Calculated properties

Ca6SO2Br6 [P-31m]; r2SCAN+D3(BJ); hole mass (harmonic mean over directions) 1.164 m_e; shear modulus (Hill average) 13.45 GPa; Young's modulus (Hill average) 34.68 GPa; elastic constant C11 69.72 GPa; elastic constant C12 27.38 GPa
PbCdF4 [C2/m], at the lattice parameters of PbCuF4; DFT-r2SCAN; hole mass (harmonic mean over directions) 3.840 m_e; shear modulus (Hill average) 19.31 GPa; Young's modulus (Hill average) 52.54 GPa; Poisson's ratio (Hill average) 0.360; longitudinal speed of sound in a polycrystal 3.502 km/s
BAlN2 [Pca21], +1.5% (001) biaxial strain; DFT-PBEsol; hole mass (harmonic mean over directions) 0.670 m_e; energy relative to the unstrained cell 6.135 meV/atom; mean in-plane stress, positive in tension 8.397 GPa
NaFeAlH6 [P312], +0.75% biaxial strain in the (0001) plane; DFT-r2SCAN (remark: doubtful); hole mass (harmonic mean over directions) 6.419 m_e
WSBr2I2 [P1]; DFT (LDA); hole mass (harmonic mean over directions) 2.467 m_e
ScPb2TaO6 [P4/mbm]; DFT-r2SCAN; hole mass (harmonic mean over directions) 0.729 m_e; energy relative to the I4/m order 17.54 meV/atom
MgPb4S2Se3 [R3m]; DFT-r2SCAN; hole mass (harmonic mean over directions) 0.831 m_e
GeSSe [Ima2]; MGGAC; hole mass (harmonic mean over directions) 1.903 m_e